Computed values

- hydroxylated α-cristobalite SiO2(101) (single silanols, 4.9 OH/nm²), Si atom (in C4H12N2Si; bonded to H and 2 N, and to O of the surface) of the adsorbed product of the step O-SiH(NMe2)2* + H → O-SiH(NMe2)(NMeCH2)* + H2 (earlier: SiH(NMe2)3 binds at O-H and loses NMe2 as HNMe2), areal coverage of 0.61 per square nanometer: PBEsol ΔSCF on r2SCAN+rVV10 geometries (remark: not checked against measurements; the product may have lower forms) core-level Si 2p3/2 binding-energy shift (relative to Si bonded to H and 3 N in gaseous SiH(NMe2)3) 1.00 eV